When Ti₃Nb₃Rh₄Cu₄Al₂ in Fmm2 is calculated with mBEEF (remark: doubtful: it includes the strain energy of another functional's geometry), the mixing energy relative to Ti₃Rh₂Cu₂Al and Nb₃Rh₂Cu₂Al in the Pmm2 structure is -1.973 meV per atom.
When TiNb₅Rh₄Cu₄Al₂ in Fmm2 is calculated with mBEEF (remark: doubtful: it includes the strain energy of another functional's geometry), the mixing energy relative to Ti₃Rh₂Cu₂Al and Nb₃Rh₂Cu₂Al in the Pmm2 structure is -3.123 meV per atom.